{"compound": "bilayer of BiTeBr (Te-Bi-Br from the bottom) in AbC AcB stacking", "system": "sites lettered from the bottom, anions in capitals", "method": "rev-vdW-DF2", "remark": "not checked against measurements", "potential step (top vacuum minus bottom vacuum) [mV]": -1537.0, "rigid-layer shear (C) mode frequency [1/cm]": 11.7, "rigid-layer compressional mode frequency [1/cm]": 22.1}
{"compound": "monoclinic HfO2", "space_group": "P21/c", "system": "Hf vacancy complexed with Si incorporated on the Hf sublattice, charge -3, C1 symmetry, local vibrational mode: the highest of 3, mainly a stretch of O-Si", "method": "HSE06 at r²SCAN's lattice", "remark": "its lab check passed, but had no case like this", "harmonic frequency [1/cm]": 1103}
{"compound": "amorphous SiO2 with 4.1 OH per nm²", "system": "band of the symmetric Si-C stretch of CH3 bonded to Si (mixed with the motion of the slab's own bonds; one mode per cell) at the reacting site after the step O-H* + SiMe3(OEt) → O-SiMe2(OEt)* + CH4, 1.5 nm² cell", "method": "r²SCAN+rVV10", "remark": "one small patch, and a learned potential made the glass; the product may have lower forms; less sure, as it couples to atoms that were held", "portion of the band attributable to the stated motion [%]": 13}
{"compound": "wurtzite ZnO", "space_group": "P63mc", "system": "Pt migration by the interstitial mechanism, path: the lowest for long-range travel within one plane, charge +1", "method": "DFT-PBEsol", "remark": "a rival form or path lies close; not checked against measurements", "ΔV_m (> 0 if the migration barrier rises under compression) [Å^3]": -0.6}
{"compound": "theta-Al2O3", "space_group": "C2/m", "system": "H interstitial complexed with an Al vacancy, charge +1, spin 3/2, on the Al site with 4 O at a mean 1.77 Å, about Cs symmetry, nucleus: O with 3 Al at 1.75 to 1.85 Å, 2.65 Å from the atom with the most spin, mean of 2 alike", "method": "r²SCAN on HSE06 geometries", "remark": "in a test radical the isotropic part was over 25% off the all-electron value", "isotropic hyperfine interaction with the oxygen-17 nucleus [MHz]": -3.25, "¹⁷O dipolar hyperfine coupling T (A∥ = a_iso + 2T) [MHz]": -2.23}
{"compound": "neutral Si–O bond hydrolysis in Si(OH)2F–OSiH3 (SiO2 cluster model) in water", "system": "2 further explicit waters, in pure water, associative path", "method": "ωB97M-V/SMD//B3LYP-D4", "remark": "this method missed its lab check", "ΔE‡_elec(gas) contribution to ΔG‡ (25 °C) [kJ/mol]": -15.4, "continuum solvation correction ΔΔG_solv to the free-energy barrier at 25 °C [kJ/mol]": 8.4, "ZPE contribution to ΔG‡ at 25 °C [kJ/mol]": 16.2, "thermal enthalpy contribution to the Gibbs free energy of activation at 25 °C [kJ/mol]": -8.7, "ΔG‡ − ΔH‡ at 25 °C (entropic term, −TΔS‡) [kJ/mol]": 61.7}
{"compound": "wurtzite AlN", "space_group": "P63mc", "system": "C on N's site next to a vacancy of Al, net spin 0 μB at charge +2 and 1 μB at charge +1", "method": "DFT (r2SCAN)", "remark": "it has rearranged away from the named sites; the same atoms are lower as another defect; one charge is never the lowest (negative U); an unsure charge correction", "generalized coordinate change ΔQ, charge states +2/+1 [amu^½ Å]": 1.39, "max. atomic displacement, +2/+1 [Å]": 0.25}
{"compound": "aqueous cleavage of the Ti-N bond of Ti(OOH)(OH)2-NHTi(OH)3 (a cluster model of titanium nitride in peroxide) by HF", "system": "3 further explicit waters, etchant at 1 mol/L, a path on which the metal first binds the new group", "method": "ωB97M-V/C-PCM//B3LYP-D4", "remark": "this method missed its lab check; the change with temperature is unreliable; the metal has fewer neighbors than in many solids, so may react far more easily than its film; the metal may hold too few waters; ωB97M-V's barriers on metals are below measured ones; forms with a further bridge, which can be much lower, were left out", "log₁₀(k_TST/s⁻¹) per bond (80 °C, [etchant] = 1 M)": 10.3}
{"compound": "reaction TaH3Cp2(g) + 4 SiH3Cl(g) → TaSi2(s) + 2 CpH(g) + 2 SiH2Cl2(g) + 9/2 H2(g)", "method": "ωB97M(2) with measured sublimation enthalpies and rev-vdW-DF2's formation energy of the solid", "remark": "the same calculation in ωB97M-V missed its lab check", "enthalpy change of the reaction at 298 K [eV]": -0.19}
{"compound": "amorphous indium gallium zinc oxide with an atomic ratio of In:Ga:Zn = 1:1:2", "system": "Zn atom (bonded to 5 O; 2.81 Å from the defect) at interstitial H (charge +1; as a hydroxyl; nearest metals Zn at 2.4 Å, Zn at 2.6 Å, Zn at 2.8 Å, Ga at 2.9 Å and In at 3.0 Å)", "method": "DFT (r2SCAN)", "remark": "such values missed their lab check; a learned potential made the glass; includes a lasting rearrangement of the glass", "zinc-67 quadrupolar coupling C_Q [MHz]": 27.6, "EFG tensor asymmetry": 0.63}
{"compound": "HF-modified H-Si(111) (originally one H on each top Si, 1.7 HF/nm² added)", "system": "recoil ejection of Si from the surface, kick along the outward normal to the Si atom and not to its ligands, which has 1 Si-Si, 2 Si-F and 1 Si-H bonds to the surface or its ligands and lies 0.65 Å below the highest atom, 1.15 nm² cell at 0 K, one trajectory after a recoil of 5.19 eV, the departing fragment being the kicked atoms with any ligands that hung on them, less any that have broken away", "method": "r²SCAN molecular dynamics", "remark": "may be off, as the trajectory didn't conserve energy well", "backward pull on the departing fragment at 21.96 fs [eV/Å]": 1.48, "backward pull on the departing fragment at 49.67 fs [eV/Å]": 0.58, "backward pull on the departing fragment at 81.43 fs [eV/Å]": 0.43, "backward pull on the departing fragment at 118 fs [eV/Å]": 0.54}
{"compound": "inward hopping of O at the Si termination of NbSi2(10-12)", "system": "1.0 O atoms/nm², from its most stable site on the surface to that up to 2.15 Å deep", "method": "BEEF-vdW on rescaled rev-vdW-DF2 geometries", "remark": "not checked against measurements; the saddle leads to a state with a displaced host atom", "overall ΔE‡ (no ZPE correction) [eV]": 2.19}
{"compound": "amorphous indium gallium zinc oxide with an atomic ratio of In:Ga:Zn = 1:1:4", "system": "Ga atom (neighbours O at 1.84, 1.85 and 1.87 Å; H at 1.64 Å; nearest metal Zn at 2.98 Å; 1.64 Å from the defect) at an O vacancy holding one H (charge +1; as H on metal; the missing O was bonded to 1 In, 1 Ga and 2 Zn; nearest metals Ga at 1.8 Å, Zn at 2.0 Å, In at 2.5 Å, Zn at 2.6 Å and Ga at 3.2 Å)", "method": "LAK ΔSCF on r²SCAN geometries", "remark": "not checked against measurements; a learned potential made the glass; without the cell's charged background, about 0.2 eV higher per unit of positive charge", "E_B(Ga 2p) − ⟨E_B(Ga 2p, defect-free film)⟩ [eV]": 0.39}
{"compound": "loss of one H atom from adsorbed CH3OH to the Ru(0001) surface, leaving CH2OH* and H*, at a chlorine precoverage of 5.9 atoms per nm²", "system": "1.02 nm² cell", "method": "rev-vdW-DF2", "remark": "not checked against measurements", "ΔE_r (each adsorbed species calculated separately) [eV]": 0.22}
{"compound": "protonolysis reaction WO2Cl2(g) + PH3(g) → WO2(PH2)Cl(g) + HCl(g)", "method": "transition-state theory with Eckart tunneling on r²SCAN-D4//ωB97X-D3(BJ)", "remark": "the same calculation in ωB97M-V missed its lab check on rates", "log₁₀[k_∞(100 °C)/(cm³ molec⁻¹ s⁻¹)]": -28.4, "log₁₀[k_∞(200 °C)/(cm³ molec⁻¹ s⁻¹)]": -25.2, "log₁₀[k_∞(300 °C)/(cm³ molec⁻¹ s⁻¹)]": -23.0, "log₁₀[k_∞(400 °C)/(cm³ molec⁻¹ s⁻¹)]": -21.5}
{"compound": "V_O–F complex near the a-Al2O3/a-SiO2 interface", "system": "2.1 Å into the amorphous Al2O3 from interface 1", "method": "DFT (r2SCAN)", "remark": "one site in one model; a metastable level in HSE06; includes a wider rearrangement of the stack; the same calculation in HSE06 missed its lab check", "thermodynamic transition level ε(0/-1) relative to the valence band maximum of amorphous Al2O3 [eV]": 3.37}